- ordered Mg0.8Zn0.2Se (space group I4/m, No. 87): PBE+D3(BJ) hole effective mass (harmonic mean over directions) 0.600 mₑ, polycrystalline shear modulus in the Voigt-Reuss-Hill approximation 47.90 GPa, modulus of elasticity (Hill average) 115.9 GPa, stiffness matrix element C11 132.1 GPa, stiffness matrix element C12 35.39 GPa
- SiGeO4 (space group I41md): r2SCAN hole effective mass (harmonic mean over directions) 1.269 mₑ
- γ-Ge3N4 (space group Fd-3m, No. 227): LDA (remark: doubtful) hole effective mass (harmonic mean over directions) 0.959 mₑ
- Al3B5N8 (space group Amm2, No. 38), P = 2 GPa: r²SCAN+D3(BJ) (remark: doubtful) hole effective mass (harmonic mean over directions) 1.088 mₑ
- HfTiSiGeO8 (space group I-4m2, No. 119), in the HfZrSiGeO8 lattice: PBE hole effective mass (harmonic mean over directions) 2.516 mₑ
- MgSiAs2 (space group Pna21, No. 33): r2SCAN hole effective mass (harmonic mean over directions) 0.331 mₑ
- MgZnSSe (space group P3m1): r²SCAN+rVV10 hole effective mass (harmonic mean over directions) 0.456 mₑ
- CsAsF6 (space group R-3, No. 148), in the RbAsF6 lattice: r2SCAN (remark: doubtful) hole effective mass (harmonic mean over directions) 9.323 mₑ
- Li4SrSe2I2 (space group P4/mmm, No. 123): RPBE hole effective mass (harmonic mean over directions) 0.786 mₑ
- MgCdZn2S4 (space group P3m1), -1.5% biaxial strain in the (0001) plane: r2SCAN hole effective mass (harmonic mean over directions) 0.599 mₑ, E_strained − E_unstrained 3.751 meV/atom, average in-plane stress (tensile positive) -1.873 GPa
- Li4SrCS (space group P-6m2, No. 187): LAK hole effective mass (harmonic mean over directions) 0.745 mₑ
- Na2CdSnTe4 (sodium cadmium tin telluride) (space group I-42m, No. 121): vdW-DF-cx (remark: doubtful: the gap is so narrow that the bands may be inverted) hole effective mass (harmonic mean over directions) 0.479 mₑ